Simulation summary

The (100) surface of WMoSi4 (C2/m) (7.8 Å film) was studied in RPBE (remark: doubtful: it includes the strain energy of another functional's geometry), where its surface energy equals 2.25 J/m2.
RbBiF4 (R-3m) was studied in PBE0@PBE, where its calculated band gap equals 6.91 eV.
Within HSE06@PBE, an isolated sheet of W₂S₃Se (Pm) (layer count 3) is found to have a calculated band gap of 1.56 eV.
Within PBE, VTaN₂ (P6̄) (remark: doubtful: it includes the strain energy of another functional's geometry) is found to have a formation energy of -1.11 eV/atom.
HgZnFe₆C₂ (Fm3̄m) was studied in MACE-MPA-0 (machine-learned potential), where its volume equals 11.3 Å³/atom.
ε-In₂S₃ was studied in revPBE (remark: doubtful: it includes the strain energy of another functional's geometry), where its formation energy equals -0.44 eV/atom. In experiments on In2S3 (I41/amd), the formation enthalpy is -355.8 kJ/mol, or -0.7375 eV/atom (298 K).
NaLiTa2O6 (Cmmm) was studied in LDA, where its density equals 7.151 g/cm³, its mean distance to the nearest neighbour equals 2.052 Å, its lattice constant a equals 7.586 Å, its lattice constant b equals 7.619 Å, its lattice constant c equals 3.920 Å and its mean distance from Na to its 8 nearest neighbours equals 2.547 Å.
Within PBE, SnNa₄S₄ (001) (P4̄2₁c) (14.0-Å-thick slab) is found to have an ionization potential of 5.88 eV.
CsCl-type CuY (110) (12.1-Å-thick slab) was studied in PBEsol, where its work function equals 3.30 eV.
Within PW91, Ga substituting for Al in Heusler VMn2Al (Fm-3m) (12.5% Ga) (remark: doubtful) is found to have a density of states within about 0.4 eV of the Fermi level of 0.725 states/eV per atom, a net spin moment of the cell of 15.68 μB and a largest spin moment on one atom of 1.292 μB.
CrSi2-type TaGe₂ (0001) (11.2-Å-thick slab) was studied in PBEsol, where its mean distance to the nearest neighbour equals 2.605 Å, its distance between the film's outermost nuclei equals 9.372 Å and its shortest distance between two atoms equals 2.552 Å.
Within BLYP, the Se_P defect (site 2 of 2) in Al₄P₃As (P4̄m2) ((001)-oriented, in-plane biaxial strain of +1.5%, 1 of 12 sites doped) (remark: doubtful: it includes the strain energy of another functional's geometry) is found to have a substitution energy of 0.99 eV.
An isolated sheet of HgMgI₄ (P2₁/m) (layer count 2) was studied in PBE+D3(BJ), where its electron effective mass equals 0.37 m_e.
β-GaAlO₃ (100) (C2/m) (17.7-Å-thick slab) was studied in HSE06@PBE, where its electron affinity equals 3.43 eV.
A neutral N interstitial in Hf4CN3 (Pm-3m) (32-atom cell) was studied in PBE, where its density of states within about 0.4 eV of the Fermi level equals 0.260 states/eV per atom.
Within r2SCAN, the V_Cu[0] defect in Cu₂ScN₂I (P6̄m2) (periodic cell with 24 atoms) is found to have a density of states within about 0.4 eV of the Fermi level of 0.706 states/eV per atom.